{"compound": "LiTi3O5", "space_group": "Cm", "method": "r2SCAN", "energy above competing phases [meV/atom]": 21, "states at Fermi level [per eV per atom]": 0.26}
{"compound": "monoclinic Ag1 Au1 Bi2 Se4", "space_group": "No. 15", "method": "HSE06", "calculated band gap [eV]": 1.32}
{"compound": "Ge2SiO6", "space_group": "C2", "method": "PBE", "density [g/cm³]": 3.55, "energy above competing phases [meV/atom]": 19, "cohesive energy [eV/atom]": 5.39}
{"compound": "cubic As1 Cl6 Cs2 Tl1", "space_group": "No. 225", "method": "r2SCAN+rVV10", "net moment [μB per atom]": 0.00}
{"compound": "orthorhombic Mg1 Ni3 Sb3 V2", "space_group": "No. 44", "method": "r2SCAN", "net moment [μB per atom]": 0.00}
{"compound": "KHF2", "space_group": "C2", "method": "r2SCAN", "energy of formation [eV per atom]": -2.42, "measured": "KHF2 (I4/mcm): formation enthalpy = -927.7 kJ/mol (298.15 K)"}
{"compound": "tetragonal Ba2 Bi1 Lu1 O6", "space_group": "No. 87", "method": "PBE", "net moment [μB per atom]": 0.00}
{"compound": "tetragonal Co7 Ga2 Ge2 Nb4", "space_group": "No. 113", "method": "r2SCAN", "net moment [μB per atom]": 0.47}
{"compound": "trigonal Ge1 I2 Sb1", "space_group": "No. 164", "method": "r2SCAN+rVV10", "density [g/cm³]": 5.24, "energy above competing phases [meV/atom]": 38, "cohesive energy [eV/atom]": 2.65}
{"compound": "trigonal Ba1 Sc2 Te6 Zr1", "space_group": "No. 149", "method": "r2SCAN+rVV10", "density [g/cm³]": 4.89, "energy above competing phases [meV/atom]": 54, "cohesive energy [eV/atom]": 4.60}
{"compound": "orthorhombic Cl1 N1 Ta1", "space_group": "No. 59", "method": "r2SCAN", "density [g/cm³]": 6.94, "energy above competing phases [meV/atom]": 61, "cohesive energy [eV/atom]": 6.05, "states at Fermi level [per eV per atom]": 0.27}
{"compound": "rhombohedral Co1 Ni1 O6 Pt2", "space_group": "No. 146", "method": "r2SCAN+U", "largest atomic moment [μB]": 2.55, "magnetisation [T]": 0.11, "lead of parallel spins over the best other order [meV per magnetic atom]": -23}